Computed values

Crystal  Space group  Case  Functional  Remark  Result
Ba3Nb2S7  I4/mmm  Sb_Nb center, 1 in 4  N12  -  density of states N(E) averaged over approximately E_F ± 0.4 eV 0.319 states/eV per atom
PdNi3GeSi  P3m1  Pt_Pd center, 1 in 6  rev-vdW-DF2  -  density of states N(E) averaged over approximately E_F ± 0.4 eV 0.507 states/eV per atom
CsCu4S3  P4/mmm  Mn_Cu center, 1 in 16  DFT-PBEsol  -  density of states N(E) averaged over approximately E_F ± 0.4 eV 0.418 states/eV per atom; spin polarization near the Fermi level 20.97 %; total magnetic moment per cell 3.601 μB; maximum local spin moment 3.358 μB
Hf5N4  R-3m  Ti_Hf center (site 1 of 3), 1 in 20  DFT-HSE06  -  density of states N(E) averaged over approximately E_F ± 0.4 eV 0.363 states/eV per atom
Ti2Mo  I4/mmm  Hf_Ti center, 1 in 18  DFT-HSE06  -  density of states N(E) averaged over approximately E_F ± 0.4 eV 0.878 states/eV per atom
Zr11ScNb2Rh10  Cm  -  DFT-HSE06  -  density of states N(E) averaged over approximately E_F ± 0.4 eV 0.528 states/eV per atom
TiCu2  Fd-3m  Pd_Cu center, 1 in 16  HISS  -  density of states N(E) averaged over approximately E_F ± 0.4 eV 0.365 states/eV per atom; spin polarization near the Fermi level 9.27 %; total magnetic moment per cell 20.02 μB; maximum local spin moment 1.828 μB
CaMg6La  P-6m2  -  DFT-PBEsol  -  density of states N(E) averaged over approximately E_F ± 0.4 eV 0.762 states/eV per atom
CoAg  P-3m1  Au substituting for Ag, 1 in 18  N12  -  density of states N(E) averaged over approximately E_F ± 0.4 eV 0.784 states/eV per atom; spin polarization near the Fermi level -61.19 %; total magnetic moment per cell 29.25 μB; maximum local spin moment 1.669 μB
HfCrN  P4/nmm  -  DFT-PBEsol  -  density of states N(E) averaged over approximately E_F ± 0.4 eV 0.517 states/eV per atom
CrCuAl2  P4/mmm  neutral Cu_Al center, 32-atom cell  DFT-PBEsol  -  density of states N(E) averaged over approximately E_F ± 0.4 eV 0.554 states/eV per atom; spin polarization near the Fermi level 3.85 %; total magnetic moment per cell 10.1 μB; maximum local spin moment 1.328 μB
ZnSn4  C2/c  neutral V_Sn center, 30-atom cell  optPBE-vdW  -  density of states N(E) averaged over approximately E_F ± 0.4 eV 0.480 states/eV per atom
ordered Sr0.5Ca0.5Cu2Al3  P6/mmm  -  HSEsol  doubtful  density of states N(E) averaged over approximately E_F ± 0.4 eV 0.222 states/eV per atom
YSc2Pt9  P4/mmm  W substituting for Sc, 1 in 4  DFT-HSE06  -  density of states N(E) averaged over approximately E_F ± 0.4 eV 0.387 states/eV per atom
V5Pt4Pd  P4/mmm  Au_Pt center (site 2 of 2), 12.5% Au  DFT-r2SCAN  -  density of states N(E) averaged over approximately E_F ± 0.4 eV 0.836 states/eV per atom
In4Al2P3Sb3  R3  -  MS0  -  density of states N(E) averaged over approximately E_F ± 0.4 eV 0.067 states/eV per atom
Hf3Fe2Ni  P4/mmm  Pt substituting for Ni, 1 in 4  AM05  doubtful: the average over energy may be far from the value at the Fermi level itself, and can even change the other way  density of states N(E) averaged over approximately E_F ± 0.4 eV 0.824 states/eV per atom
ordered ScSe0.8S0.2  Immm  neutral V_Se center (site 2 of 2), 30-atom cell  DFT-HSE06  -  density of states N(E) averaged over approximately E_F ± 0.4 eV 0.490 states/eV per atom
HfTa2Cr8Al  P3m1  -  DFT-HSE06  -  density of states N(E) averaged over approximately E_F ± 0.4 eV 0.476 states/eV per atom
Sr2Pd3GaGe4  C222  K substituting for Sr, 1 in 6  DFT-PBEsol  -  density of states N(E) averaged over approximately E_F ± 0.4 eV 0.435 states/eV per atom
Sr2Zn4GaSn3  P-4m2  Sb_Sn center (4-fold site), 1 in 12  DFT-r2SCAN  -  density of states N(E) averaged over approximately E_F ± 0.4 eV 0.228 states/eV per atom
Ti2GaC MAX phase  -  Si_Ga center, 1 in 8  DFT-HSE06  -  density of states N(E) averaged over approximately E_F ± 0.4 eV 0.253 states/eV per atom
HfZr2Se3Te3  P3m1  -  r2SCAN+D3(BJ)  -  density of states N(E) averaged over approximately E_F ± 0.4 eV 0.204 states/eV per atom
Pd2InSb  P21/c  -  vdW-DF3-opt1  -  density of states N(E) averaged over approximately E_F ± 0.4 eV 0.307 states/eV per atom
Ag5Sn  R32  Mg_Ag center (next to 10 Ag and 2 Sn), 1 in 20  r2SCAN+SOC  -  density of states N(E) averaged over approximately E_F ± 0.4 eV 0.257 states/eV per atom
Sr2MgAu3Al4  P-4m2  neutral V_Au center (4-fold site), 30-atom cell  DFT-PBEsol  -  density of states N(E) averaged over approximately E_F ± 0.4 eV 0.508 states/eV per atom
MgV4GaC2  P-6m2  neutral C vacancy, 32-atom cell  DFT-HSE06  -  density of states N(E) averaged over approximately E_F ± 0.4 eV 0.505 states/eV per atom
Ta4VN5  P-6m2  -  DFT-PBEsol  -  density of states N(E) averaged over approximately E_F ± 0.4 eV 0.109 states/eV per atom
Ru2O5  C2/c  S substituting for O (site 2 of 3), 1 in 20  r2SCAN+D3(BJ)  -  density of states N(E) averaged over approximately E_F ± 0.4 eV 0.609 states/eV per atom
La2Ni4GaSi3  P-4m2  neutral Ga_Si center (4-fold site), 30-atom cell  DFT (LDA)  -  density of states N(E) averaged over approximately E_F ± 0.4 eV 0.730 states/eV per atom
W2RhCo  I4/mmm  Zr substituting for W, 1 in 16  SOGGA  -  density of states N(E) averaged over approximately E_F ± 0.4 eV 0.684 states/eV per atom
MgPtP  Pmc21  -  DFT (LDA)  -  density of states N(E) averaged over approximately E_F ± 0.4 eV 0.266 states/eV per atom